First-principles data

- La5Os2O12 (space group C2/m): DFT (r2SCAN) calculated smallest direct gap 0.42 eV, bandgap calculated with spin–orbit coupling (SOC) 0.30 eV
- ordered TeBr0.5Cl0.5 (space group C2/m): r²SCAN+rVV10 calculated smallest direct gap 1.12 eV, bandgap calculated with spin–orbit coupling (SOC) 0.90 eV